First-principles data

Task: estimate the TPSS result for InGaN$_{2}$ (P4/mmm, #123) (at 10 GPa) (remark: doubtful).
Answer: mean density of states in a window of roughly ±0.2 eV centred on E$_{F}$ 0.078 states/eV per atom

Task: estimate the PBE result for TaHfSe$_{4}$ (P2/m, #10).
Answer: mean density of states in a window of roughly ±0.2 eV centred on E$_{F}$ 0.344 states/eV per atom

Task: estimate the r²SCAN+rVV10 result for HfReS$_{3}$Se (P3m1, #156).
Answer: mean density of states in a window of roughly ±0.2 eV centred on E$_{F}$ 0.439 states/eV per atom

Q: What does MS2 give for SrLa (R-3m)?
A: The mean density of states in a window of roughly ±0.2 eV centred on E$_{F}$ is 1.717 states/eV per atom and the avg. Fermi velocity v$_{F}$ is 2.601 10⁵ m/s.